First-principles data

Formula, Symmetry, System, Method, Remark, Density of states within about 0.4 eV of the Fermi energy [states/eV per atom]
HfAuAl, "P-6m2, hexagonal", -, SCAN+rVV10, doubtful, 0.463
Rb2NbCl6, "Fm-3m, cubic", "neutral niobium vacancy, 36-atom cell", HSE06, "doubtful: the run may have ended in a false, metastable or unconverged electronic or spin state", 0.387
Nb4C2SiSn, P-6m2, -, WC, -, 0.477
Sr8ZnBi5, "I-4, tetragonal", "neutral strontium interstitial, 28-atom cell", HSE03, doubtful: a label or description may not fit the structure that was computed, 0.328
TiMo3STe7, "Pm, monoclinic", -, HISS, -, 0.284
V5P3, "P63/mcm, hexagonal", "neutral vanadium vacancy (15-fold site), 32-atom cell", OFR2, -, 0.849
HfTaNb, P3m1, "Zr substituting for Nb, 1 in 9", MS1, -, 1.228
Ag3Cu4, I4/mmm, "Cd substituting for Ag (12-fold site), 1 in 15", r2SCAN, -, 0.276
RuNiCu2Al4, "Amm2, orthorhombic", -, vdW-DF3-opt2, -, 0.318
Ta5Mo4, "P-3m1, trigonal", "hafnium-for-tantalum substitution (site 3 of 3), 1 in 20", SG4, -, 0.848
Y4CuSn8, "Pmm2, orthorhombic", "lanthanum-for-yttrium substitution (site 2 of 4), 1 in 8", rev-vdW-DF2, -, 0.385
CaMg5AlIn, "C2/c, monoclinic", -, rMS-RPBEl, doubtful, 0.341
YScInAl, "F-43m, cubic", "neutral scandium vacancy, 32-atom cell", PBEsol, -, 0.565
Sc6PtSn2, "P31m, trigonal", "neutral scandium vacancy (14-fold site), 27-atom cell", r2SCAN+SOC, -, 1.061
IrIn2, "I4/mcm, tetragonal", -, PBEsol, -, 0.529
LiNiH3, "R-3m, rhombohedral", -, HSEsol, -, 0.112
Mo2PtAl9, "R3, rhombohedral", "neutral aluminum-on-molybdenum antisite (next to 9 Al and 3 Pt), 48-atom cell", HISS, "doubtful: the average over energy may be far from the value at the Fermi level itself, and can even change the other way", 0.244
Mo5Sb4, I4/m, "Si substituting for Sb, 1 in 12", r2SCAN, -, 0.542
La2Pd3Si3, "Pmmn, orthorhombic", "platinum-for-palladium substitution (site 1 of 3), 1 in 12", BEEF-vdW, -, 0.602
Sc4IrNiCu2, "R-3m, rhombohedral", -, optB88-vdW, -, 0.689
La2PtNi4Sb3, C222, -, r2SCAN+rVV10, -, 0.703
AlB2-type magnesium diboride, -, "beryllium-for-magnesium substitution, 1 in 24", PBEsol, -, 0.216
Bi2Te3-type indium(III) telluride, -, "antimony-for-tellurium substitution (6-fold site), 1 in 21", LDA, -, 0.428
La2PdZnAs2O2, "P-4m2, tetragonal", -, HSE06, -, 0.317
CaZrP2, R-3m, "Sc substituting for Zr, 1 in 7", rev-vdW-DF2, -, 0.209
Hf4MoC5, "R-3m, rhombohedral", -, r2SCAN, doubtful: the cell's symmetry or starting geometry may have kept it from a lower structure, 0.198
Cu3Au-type MgPt3, -, -, PBEsol, -, 0.749
La2Cu3Al, P63/mmc, "neutral La-on-Al antisite, 36-atom cell", r2SCAN, -, 0.597
Co2AlSi2, "P-3m1, trigonal", "arsenic-for-silicon substitution, 1 in 18", r2SCAN+rVV10, -, 0.296
Rh3NiAl4, "P4/mmm, tetragonal", -, rMS-RPBEl, -, 0.351
ScHf2Pt9, "P4/mmm, tetragonal", "tungsten-for-hafnium substitution, 1 in 8", PBEsol, -, 0.312
iridium oxide (IrO2), "P42/mnm, tetragonal", -, LDA, -, 0.469